Task: estimate the RPBE result for a sheet of TiMo2S6.
Answer: theoretical bandgap 0.00 eV

Task: estimate the HSE06@PBE result for a freestanding sheet of ZrS₂ (cell parameters taken from SnS₂).
Answer: theoretical smallest direct gap 2.868 eV